bulk ZrO2 crystal (P21/c), etch reaction ZrO2(s) + 4 HCOOH(g) → Zr(HCOO)4(g) + 2 H2O(g); ωB97M-V//r2SCAN+rVV10 (remark: only r2SCAN+rVV10 has a lab check's verdict); overall reaction energy per atom removed: 0.73 eV
amorphous HfF4, reaction Hf* + 4 F* + TMEDA(g) → Hf vacancy + HfF4(TMEDA)(g) (TMEDA = tetramethylethylenediamine) at a top Hf atom (originally bonded to 6 F), 1.39 nm² cell; ωB97M-V//r2SCAN+rVV10 (remark: not checked against measurements; one site of one small amorphous model); overall reaction energy per atom removed: 0.86 eV
β-ZrF4(100), reaction Zr* + 4 F* + 2 SiBr4(g) → Zr vacancy + ZrF2Br2(g) + 2 SiFBr3(g) at a top Zr atom (originally bonded to 6 F), 1.54 nm² cell; HSE06-D3(BJ)//r2SCAN+rVV10 (remark: r2SCAN+rVV10 missed its lab check on which materials etch); overall reaction energy per atom removed: 2.53 eV
(100)-oriented β-ZrF4 surface, reaction Zr* + 4 F* + HI(g) → Zr vacancy + ZrF3I(g) + HF(g) at a top Zr atom (originally bonded to 6 F), 1.54 nm^2 surface supercell; RPBE//r2SCAN+rVV10 (remark: r2SCAN+rVV10 missed its lab check on which materials etch); overall reaction energy per atom removed: 1.01 eV
(0001) surface of fluorinated α-Al2O3, 15.3 F atoms/nm², reaction Al* + 3 F* + CH3CN(g) → Al vacancy + AlF3(CH3CN)(g) at a top Al atom (originally bonded to 3 O and 3 F), 1.37 nm^2 surface supercell; r2SCAN+rVV10 (remark: not checked against measurements); overall reaction energy per atom removed: 3.36 eV
bulk AlF3 crystal (R-3c), etch reaction AlF3(s) + 3 CH4(g) → Al(CH3)3(g) + 3 HF(g); rev-vdW-DF2//r2SCAN+rVV10 (remark: only r2SCAN+rVV10 has a lab check's verdict); overall reaction energy per atom removed: 8.56 eV
bulk CaF2 crystal (Fm-3m), etch reaction CaF2(s) + Hhfac(g) → CaF(hfac)(g) + HF(g); ωB97M-V//r2SCAN+rVV10 (remark: only r2SCAN+rVV10 has a lab check's verdict); overall reaction energy per atom removed: 3.70 eV
bulk In2O3 crystal (Ia-3), etch reaction 1/2 In2O3(s) + 3 HCl(g) + 2 NMe3(g) → InCl3(NMe3)2(g) + 1.5 H2O(g); ωB97M-V//r2SCAN+rVV10 (remark: only r2SCAN+rVV10 has a lab check's verdict); overall reaction energy per atom removed: -2.87 eV
fluorinated bixbyite Y2O3(111), with 3.1 F per nm², reaction Y* + 3 F* + 3 Sn(acac)2(g) → Y vacancy + Y(acac)3(g) + 3 SnF(acac)(g) at a top Y atom (originally bonded to 3 O and 3 F), 1.94 nm² cell; ωB97M-V//r2SCAN+rVV10 (remark: r2SCAN+rVV10 missed its lab check on which materials etch); overall reaction energy per atom removed: 6.94 eV
AlOF in amorphous form, reaction Al* + 3 F* + 2 SiH4(g) → Al vacancy + AlH2F(g) + 2 SiH3F(g) at a top Al atom (originally bonded to 4 F and 2 O), on a reconstructed surface, cell area 1.39 nm²; rev-vdW-DF2//r2SCAN+rVV10 (remark: r2SCAN+rVV10 missed its lab check on which materials etch; one site of one small amorphous model); overall reaction energy per atom removed: 5.75 eV
bare CuO(111), reaction Cu* + 2 HCOOH(g) → Cu vacancy holding 2 H + Cu(HCOO)2(g) at a top Cu atom (originally bonded to 3 O), 1.39 nm² cell; rev-vdW-DF2//r2SCAN+rVV10 (remark: r2SCAN+rVV10 missed its lab check on which materials etch; another spin state is close in energy; its electronic state is in doubt; r2SCAN+rVV10 distorts this crystal's cell); overall reaction energy per atom removed: 0.16 eV
(110) facet of MgF2, reaction Mg* + 2 F* + HCl(g) → Mg vacancy + MgFCl(g) + HF(g) at a top Mg atom (originally bonded to 5 F), 1.58 nm^2 surface supercell; r2SCAN+rVV10 (remark: this method missed its lab check on which materials etch); overall reaction energy per atom removed: 6.00 eV